Calculated properties

We ran PBE0-D3(BJ)//ωB97X-D3(BJ) on the gas-phase dissociative ionization e⁻ + SiMe2(OSiMe3)2 → CH3Si(O)(CH3)OSi(CH3)3 + SiMe3⁺ + 2 e⁻ (parent molecule: octamethyltrisiloxane) (remark: not checked against measurements) and found that its thermochemical reaction threshold ΔE(0 K) is 11.88 eV. When the gas-phase dissociative electron attachment e⁻ + SiMe2(vinyl) → SiMe2 + C2H3⁻ is calculated with r2SCAN-D4//ωB97X-D3(BJ) (remark: not checked against measurements), the thermochemical reaction threshold ΔE(0 K) is 2.79 eV. When the reaction RuCl(CO)₃(g) + e⁻ → Ru(CO)₃⁻(g) + Cl(g) is calculated with ωB97M-V//ωB97X-D3(BJ) (remark: not checked against measurements; unsure, as CCSD(T) disagrees), the thermochemical reaction threshold ΔE(0 K) is 2.09 eV. When the gas-phase dissociative ionization e⁻ + AsH2(tBu) → AsH(tBu) + H⁺ + 2 e⁻ is calculated with CCSD(T)//ωB97X-D3(BJ) (remark: not checked against measurements), the thermochemical reaction threshold ΔE(0 K) is 16.72 eV. When the gas-phase dissociative ionization e⁻ + HiPr-amd → iPr-amd + H⁺ + 2 e⁻ (parent molecule: N,N'-diisopropylacetamidine) is calculated with PBE0-D3(BJ)//ωB97X-D3(BJ), the thermochemical reaction threshold ΔE(0 K) is 17.58 eV. When the TaCl₂(NH₂) + Cl⁺ + 2e⁻ channel in the electron ionization of gas-phase TaCl₃(NH₂) is calculated with B2GP-PLYP-D3(BJ)//ωB97X-D3(BJ) (remark: not checked against measurements; a ground state's spin is unsure), the thermochemical reaction threshold ΔE(0 K) is 17.38 eV. When the gas-phase dissociative ionization e⁻ + IrO2Br2 → IrO2Br⁺ + Br + 2 e⁻ is calculated with B2GP-PLYP-D3(BJ)//ωB97X-D3(BJ) (remark: not checked against measurements; spin-contaminated), the thermochemical reaction threshold ΔE(0 K) is 10.61 eV. We ran r2SCAN-D4//ωB97X-D3(BJ) on dissociative ionization of gaseous SiF₂(NH₂)₂ by electron impact to give SiF₂(NH₂) + NH₂⁺ + 2 e⁻ (remark: not checked against measurements) and found that its thermochemical reaction threshold ΔE(0 K) is 15.80 eV. We ran PBE0-D3(BJ)//ωB97X-D3(BJ) on the gas-phase dissociative ionization e⁻ + GeMe3(SiH3) → GeMe2(SiH3) + CH3⁺ + 2 e⁻ (remark: not checked against measurements) and found that its thermochemical reaction threshold ΔE(0 K) is 13.19 eV. When the gas-phase ion-pair formation e⁻ + YH2 → YH⁺ + H⁻ + e⁻ is calculated with B2GP-PLYP-D3(BJ)//ωB97X-D3(BJ) (remark: not checked against measurements), the thermochemical reaction threshold ΔE(0 K) is 8.28 eV. We ran ωB97M-V//ωB97X-D3(BJ) on the gas-phase ion-pair formation e⁻ + MoCl2(PMe3)2 → MoCl2(PMe3)⁻ + PMe3⁺ + e⁻ (remark: not checked against measurements; a ground state's spin is unsure) and found that its thermochemical reaction threshold ΔE(0 K) is 8.41 eV. We ran B2GP-PLYP-D3(BJ)//ωB97X-D3(BJ) on the gas-phase dissociative ionization e⁻ + SiCl3I → SiCl2I + Cl⁺ + 2 e⁻ (remark: not checked against measurements) and found that its thermochemical reaction threshold ΔE(0 K) is 17.34 eV.